At the HSE06 on r²SCAN geometries level, a Zn atom (bonded to 4 O; 3.22 Å from the defect) at interstitial H (charge -1; as H on metal; nearest metals Zn at 1.7 Å, Ga at 1.8 Å, Zn at 2.2 Å, Zn at 3.0 Å and Zn at 3.1 Å) in amorphous Ga-Zn oxide (Ga:Zn = 1:5) (remark: such values missed their lab check; a learned potential made the glass; usually not the lowest form at this charge) shows a nuclear quadrupole coupling constant C_Q of ⁶⁷Zn of -23.8 MHz.
According to LAK on r²SCAN geometries, a Zn atom (bonded to 4 O; 2.39 Å from the defect) (the lower in coupling of 2 such) at interstitial H (charge -1; as a hydroxyl; nearest metals Zn at 2.4 Å, Zn at 2.4 Å, Zn at 2.4 Å, Zn at 2.7 Å and Ga at 2.9 Å) in a-Ga-Zn-O (cation ratio Ga:Zn = 1:2) (remark: such values missed their lab check; a learned potential made the glass; it may ionize in a larger cell; metals trap two of the electrons, and in HSE06 such forms are almost never as stable as charge +1; includes a lasting rearrangement of the glass; the sign means little, as η is near 1) has a nuclear quadrupole coupling constant C_Q of ⁶⁷Zn of -26.2 MHz.
According to r²SCAN with semicore states, a Zn atom (bonded to 4 O at 1.90 to 2.04 Å) in amorphous oxide with a metal composition of In:Ga:Zn = 2:1:2 (melt-quench model no. 5, without defects) (remark: such values missed their lab check; a learned potential made the glass) has a nuclear quadrupole coupling constant C_Q of ⁶⁷Zn of 31.1 MHz.
According to HSE06 on r²SCAN geometries, a Zn atom (neighbours O at 1.93, 1.94 and 2.02 Å; H at 1.71 Å; nearest metal Zn at 2.73 Å; 1.71 Å from the defect) at an O vacancy holding one H (charge +1; as H on metal; the missing O was bonded to 4 Zn; nearest metals Zn at 1.9 Å, Zn at 2.0 Å, Zn at 2.1 Å, Zn at 2.1 Å and Zn at 3.5 Å) in amorphous In-Zn oxide (In:Zn = 1:5) (remark: such values missed their lab check; a learned potential made the glass) has a nuclear quadrupole coupling constant C_Q of ⁶⁷Zn of -16.5 MHz and an asymmetry parameter η of the electric field gradient tensor of 0.20.